Within r2SCAN+rVV10, hexagonal AcFTe [P6₃/mmc, hexagonal] is found to have a conduction-band effective mass parallel to the ab plane of 0.38 m0 and an electron m* (∥ c) of 0.24 m0.